Calculated properties

Y5Ni2Bi (I4/mcm) was studied in the Boltzmann equation for a metal (r2SCAN, scaled by Ziman's formula, with PBEsol's spin-orbit correction), where its ρph(77 K) from Ziman's formula (r2SCAN, with any SOC correction) equals 58.86 micro-ohm cm.
CdBeSe2 (I-42d) was studied in DD-r2SCANH with spin-orbit coupling, where its offset of the lowest direct gap above the band gap computed with DD-r²SCANH equals 0.00 eV.
Within r2SCAN+rVV10, chalcopyrite lithium indium telluride (I-42d) is found to have a volume of 33 Å³/atom.
a (10-11)-oriented CaZn2F6 surface (P-31m) was studied in r2SCAN, where its ionisation energy equals 8.1 eV.
Within r2SCAN, half-Heusler TiPdSn is found to have a density of 7.70 g cm⁻³, a formation energy with respect to competing phases of -105 meV/atom and an E_coh of 4.63 eV/atom.
Within r2SCAN, CdZn4Te5 (P3m1) is found to have a volume of 30 Å³/atom.
Within r2SCAN, Aurivillius-phase calcium bismuth tantalate (Cmc21) is found to have a κ_lat along the a axis at room temperature from the phonon Boltzmann equation in r2SCAN of 0.88 W m-1 K-1, a κL along b at room temperature (r2SCAN, phonon BTE) of 1.84 W m-1 K-1, a c-axis lattice thermal conductivity at room temperature from the Boltzmann transport equation with r2SCAN of 1.82 W m-1 K-1, a Λ50 at room temperature (phonon BTE, r2SCAN) of 1.7 nm, an average lattice thermal conductivity κL at room temperature without isotope scattering (Boltzmann transport equation, r2SCAN) of 1.52 W m-1 K-1 and a r2SCAN BTE 4ph share of heat-carrying phonon scattering at room temperature of 17.0 %.
ZrMn6Sn6 (P6/mmm) was studied in r2SCAN, where its density equals 7.69 g cm⁻³, its formation energy with respect to competing phases equals 7 meV/atom, its E_coh equals 3.57 eV/atom and its DOS at EF equals 0.75 per eV per atom.